triclinic Cu3MgV4O14 in P1; Boltzmann equation in r²SCAN+U+rVV10; κC/(κP + κC) at T = 300 K (r2SCAN+U phonon BTE) 60.00 %; average phonon linewidth-to-frequency ratio at 300 K from the Boltzmann transport equation with r2SCAN+U 7.70 %